1. hexagonal TaMo4C5 (space group P63/mmc): r2SCAN D_calc 9.87 g/cm^3, formation energy with respect to competing phases 39 meV/atom, cohesive energy Ec 7.08 eV atom⁻¹, D(EF) 0.26 per eV per atom
2. hexagonal Fe3GaGe2 (space group P6/mmm): r2SCAN D_calc 7.29 g/cm^3, formation energy with respect to competing phases 1 meV/atom, cohesive energy Ec 4.18 eV atom⁻¹, D(EF) 0.30 per eV per atom
3. CrTi(BO3)2 (space group R-3): r²SCAN+U D_calc 3.98 g/cm^3, formation energy with respect to competing phases -2 meV/atom
4. Cu29Se16 (space group P1): r2SCAN D_calc 6.41 g/cm^3, formation energy with respect to competing phases 28 meV/atom, cohesive energy Ec 3.55 eV atom⁻¹, D(EF) 0.34 per eV per atom
5. cubic Ag3Zn4F12 (space group Im-3): r2SCAN D_calc 5.52 g/cm^3, formation energy with respect to competing phases 21 meV/atom, cohesive energy Ec 3.39 eV atom⁻¹, D(EF) 0.77 per eV per atom
6. cubic TaPtAl (space group F-43m): r2SCAN D_calc 12.18 g/cm^3, formation energy with respect to competing phases 26 meV/atom, cohesive energy Ec 6.52 eV atom⁻¹
7. monoclinic Cu2Mn3O8 (space group C2/m): r²SCAN+U D_calc 5.32 g/cm^3, formation energy with respect to competing phases 12 meV/atom [expt.: density = 5.23 g/cm³ (monoclinic, single crystal, directly measured density, not X-ray)]
8. Cs2Cd6Te7 (space group P42nm): r²SCAN+rVV10 D_calc 5.37 g/cm^3, formation energy with respect to competing phases 94 meV/atom, cohesive energy Ec 2.44 eV atom⁻¹